Al7 Ti1 in No. 10 by HSE06 -> density of states within about 0.4 eV of the Fermi level 0.375 states/eV per atom
Nb2WSi6 in C222, Al substituting for Si (next to 2 Nb, 9 Si and 3 W), 2.08% Al by r2SCAN+SOC -> density of states within about 0.4 eV of the Fermi level 0.293 states/eV per atom
Mg2 Pt3 Zr1 in No. 123 by PBEsol -> density of states within about 0.4 eV of the Fermi level 0.499 states/eV per atom
Ge3 Ni4 Si5 Ti4 in No. 6, Mn_Ni (site 1 of 4), 1 in 8 by vdW-DF2 -> density of states within about 0.4 eV of the Fermi level 0.682 states/eV per atom
Ge8 Si1 Sn5 in No. 8, neutral V_Ge (site 1 of 8), 42-atom cell by PBEsol -> density of states within about 0.4 eV of the Fermi level 0.188 states/eV per atom
Ni1 Pt4 Si3 Sr2 in No. 115, Ga_Si (5-fold site), 1 in 12 by PBEsol -> density of states within about 0.4 eV of the Fermi level 0.679 states/eV per atom
Nb4 W3 in No. 166, Ta_Nb (next to 5 Nb and 3 W), 1 in 16 by optB88-vdW -> density of states within about 0.4 eV of the Fermi level 0.841 states/eV per atom
B2 Ni5 Y1 in No. 71, Zr_Y, 1 in 4 by LDA -> density of states within about 0.4 eV of the Fermi level 0.537 states/eV per atom
Al1 In1 Sc1 in No. 187, neutral In_Al, 36-atom cell by r²SCAN -> density of states within about 0.4 eV of the Fermi level 0.410 states/eV per atom
Co3 Pt5 in No. 65, neutral V_Co (next to 2 Co and 10 Pt), 32-atom cell by PBEsol -> density of states within about 0.4 eV of the Fermi level 1.197 states/eV per atom, spin polarisation near the Fermi level -39.77 %, net spin moment of the cell 27.25 μB, largest spin moment on one atom 1.954 μB
Ti1 Zn6 Zr5 in No. 65 by r2SCAN+rVV10 -> density of states within about 0.4 eV of the Fermi level 0.474 states/eV per atom
Ge3 Si3 Ta2 W1 in No. 5, neutral Si_Ge (14-fold site), 27-atom cell by PBEsol -> density of states within about 0.4 eV of the Fermi level 0.304 states/eV per atom
MgMn2Pd5 in C2/m, Cd substituting for Pd (next to 2 Mg, 4 Mn and 6 Pd), 1 in 20 by r²SCAN -> density of states within about 0.4 eV of the Fermi level 0.352 states/eV per atom, spin polarisation near the Fermi level 1.15 %, net spin moment of the cell 0.176 μB, largest spin moment on one atom 4.211 μB
ZrTi6VN4 in Amm2 by TASK -> density of states within about 0.4 eV of the Fermi level 0.466 states/eV per atom
YZnGa2 in P4/mmm, neutral Zn-on-Y antisite, 32-atom cell by HSE06 -> density of states within about 0.4 eV of the Fermi level 0.327 states/eV per atom
Mg1 Mn2 Te4 in No. 141, neutral Mn_Mg, 28-atom cell by PBEsol -> density of states within about 0.4 eV of the Fermi level 0.679 states/eV per atom, spin polarisation near the Fermi level 8.83 %, net spin moment of the cell 36.42 μB, largest spin moment on one atom 4.109 μB